Simulation summary

A surface W atom (bonded to 10 W, and to Al of the adsorbate; level with the adsorbate-free surface's top heavy atom; one of 2 alike) beside the adsorbed product of the step AlHMe2 → AlMe2* + H* on bare W(110) (coverage 0.88 per nm²) was studied in PBEsol ΔSCF on r2SCAN+rVV10 geometries (remark: its lab check passed, but had no case like this; the product may have lower forms), where its W 4f7/2 BE (vs. EF, one-point calibration to experiment) equals 31.05 eV and its W 4f7/2 binding energy shift relative to the substrate peak equals -0.34 eV.